Computed values

[r2SCAN+rVV10] (101)-oriented alpha-cristobalite SiO₂ with 4.9 Q3 Si-OH surface sites per nm², band of the O-H stretch of weakly hydrogen-bonded OH bonded to Si (the higher in wavenumber of 2 such; 2 modes per cell) at the reacting site before the step O-SiMe3* + HfCl4 → O-HfCl3* + SiMe3Cl (earlier: SiMe3(NMe2) binds at O-H and loses NMe2 as HNMe2), 1.6 nm² cell (remark: such values missed their lab check in r2SCAN+rVV10): harmonic wavenumber of the lowest mode in the band = 3742 1/cm, ν̃_harm of the band's highest-wavenumber component = 3760 1/cm